Calculations on PbSi₄C₃Ge₂ (Imm2, no. 44) with DFT-LDA yield a density of states within about 0.2 eV of the Fermi level of 0.177 states/eV per atom.
With rev-vdW-DF2, we obtain for ZrTi₂S₃Se₃ (Cm, no. 8) a volume of 21.5 Å³ per atom.
In experiments on unstrained SrO (Fm-3m), the electron mass is 0.77 m_e (polaron, Hall mobility). Calculations on rock salt strontium oxide (biaxially strained by +3% in the (110) plane) with HSE06 hybrid DFT yield a mean electron mass of 0.51 electron masses.
With GGA-PBEsol, we obtain for Cd₃Zn₂Se₄Te (Imm2, no. 44) a transverse speed of sound in a polycrystal of 1.827 km/s and an elastic Debye temperature of 204.5 K.
Calculations on scandium digermanide (Cmcm, no. 63) with AM05 yield a density of states within about 0.2 eV of the Fermi level of 0.401 states/eV per atom.
Calculations on platinum sesquisulfide (R3̄m, no. 166) with MVS yield a density of states within about 0.2 eV of the Fermi level of 0.194 states/eV per atom.
Calculations on Ni2PdCuIn8 (P422) with PET-OMat-S (machine-learned potential) yield an elastic constant C44 of 12.49 GPa, a Poisson's ratio (Hill average) of 0.397, a longitudinal speed of sound in a polycrystal of 3.300 km/s, a transverse speed of sound in a polycrystal of 1.364 km/s and an elastic Debye temperature of 170.3 K.
With HSE06 hybrid DFT, we obtain for Co₃NiAl₆ (Amm2, no. 38) (at the lattice parameters of Ru₃NiAl₆) a net moment of 0.32 μB per atom.